{"compound": "TiTa2NbC4", "space_group": "P4/mmm", "system": "neutral Ti-on-Ta antisite, 32-atom cell, from the pure elements", "method": "rMS-RPBEl", "remark": "doubtful: it includes the strain energy of another functional's geometry", "defect formation energy [eV]": -0.7}